## orthorhombic intermetallic AuPd3 (space group No. 25)
GGA-PBEsol results
room-temperature resistivity: 18.4 μΩ-cm

## fluorite-type cobalt disilicide, +3% biaxial strain in the (110) plane
r²SCAN results
room-temperature resistivity: 12.5 μΩ-cm
experiment: unstrained CoSi2 (Fm-3m): resistivity = 15 μΩ cm (single crystal, 298 K, high residual resistivity from defects)

## TiNi6Si4 (space group P-6m2)
GGA-PBEsol results
room-temperature resistivity: 49.9 μΩ-cm

## SrMgCuGa (space group R3m)
GGA-PBEsol results
room-temperature resistivity: 23.9 μΩ-cm

## MgPd2Al (space group Fm-3m)
GGA-PBEsol results
room-temperature resistivity: 5.5 μΩ-cm

## rhombohedral TaNb3C3 (tantalum niobium carbide) (space group No. 160)
GGA-PBEsol results
room-temperature resistivity: 76.7 μΩ-cm

## Ti4CAs2N (space group P-3m1), on the lattice of Ti4CSb2N
GGA-PBEsol results
room-temperature resistivity: 44.3 μΩ-cm

## monoclinic Ta2VGeSi5 (space group No. 5)
GGA-PBEsol results
room-temperature resistivity: 39.6 μΩ-cm

## tetragonal intermetallic TaPtRhZn (space group No. 119)
GGA-PBEsol results
room-temperature resistivity: 26.1 μΩ-cm

## orthorhombic intermetallic TaZr3Ga2 (space group No. 42)
r²SCAN results
room-temperature resistivity: 40.1 μΩ-cm

## Rh3Sn (space group I4/mmm)
r²SCAN results
room-temperature resistivity: 54.3 μΩ-cm

## orthorhombic intermetallic Ca2Ga2In (space group No. 71)
r²SCAN results
room-temperature resistivity: 29.0 μΩ-cm

## tetragonal intermetallic Ca4GaSn (space group No. 123)
GGA-PBEsol results
remark: doubtful
room-temperature resistivity: 85.2 μΩ-cm

## hexagonal Ta3Nb2CN4 (space group No. 187)
GGA-PBEsol results
room-temperature resistivity: 21.1 μΩ-cm

## tetragonal intermetallic ZnAg5 (space group No. 123)
r²SCAN results
room-temperature resistivity: 3.3 μΩ-cm

## cubic Zr4BN3 (space group No. 221)
r²SCAN results
room-temperature resistivity: 23.4 μΩ-cm

## tetragonal Ca4SnP (calcium tin phosphide) (space group No. 123)
GGA-PBEsol results
room-temperature resistivity: 34.8 μΩ-cm

## tetragonal intermetallic IrPd3Cu4 (space group No. 123)
GGA-PBEsol results
room-temperature resistivity: 12.9 μΩ-cm

## Ti2VMoC4 (space group P2/m)
r²SCAN results
room-temperature resistivity: 37.2 μΩ-cm

## tetragonal intermetallic NbTa2W3 (space group No. 123)
r²SCAN results
room-temperature resistivity: 7.0 μΩ-cm

## tetragonal Y2NiPtC (yttrium nickel platinum carbide) (space group No. 123)
GGA-PBEsol results
room-temperature resistivity: 26.3 μΩ-cm

## orthorhombic intermetallic HfTaAl2 (space group No. 65)
r²SCAN results
room-temperature resistivity: 17.5 μΩ-cm

## monoclinic intermetallic PtNiAl2 (space group No. 8)
r²SCAN results
room-temperature resistivity: 11.2 μΩ-cm

## cubic intermetallic Zr3Ag (space group No. 223)
r²SCAN results
room-temperature resistivity: 64.7 μΩ-cm

## tetragonal Mg2Pt4Ag2B (magnesium platinum silver boride) (space group No. 139)
GGA-PBEsol results
room-temperature resistivity: 8.0 μΩ-cm

## tetragonal intermetallic PtCd (space group No. 123)
GGA-PBEsol results
room-temperature resistivity: 3.5 μΩ-cm

## orthorhombic discandium carbide (space group No. 58)
GGA-PBEsol results
remark: doubtful
room-temperature resistivity: 162.0 μΩ-cm

## BaSr2Ga (space group P4mm)
r²SCAN results
room-temperature resistivity: 49.5 μΩ-cm

## cubic intermetallic MgAgPdZn (space group No. 216)
GGA-PBEsol results
room-temperature resistivity: 5.6 μΩ-cm

## La2GaNiB2N2 (space group P-4m2)
GGA-PBEsol results
room-temperature resistivity: 22.3 μΩ-cm

## C54 TiSi2 (space group Fddd)
GGA-PBEsol results
room-temperature resistivity: 10.8 μΩ-cm
experiment: resistivity = 16.7 μΩ cm (bulk)

## rhombohedral ScTiN2 (scandium titanium nitride) (space group No. 166)
GGA-PBEsol results
room-temperature resistivity: 13.1 μΩ-cm